DFT results

hydroxylated α-cristobalite SiO2(101) (single silanols, 4.9 OH/nm²), gain peak (mostly the bend of OH bonded to Hf and Si) in the infrared difference spectrum (after less before, reacting groups only, field normal to the surface, 20 cm-1 line width) of the step O-H* + HfI4 → O-HfI3* + HI, 1.6 nm² cell | r²SCAN+rVV10 (remark: such values missed their lab check in r2SCAN+rVV10; the product may have lower forms) | harmonic wavenumber: 1153 cm-1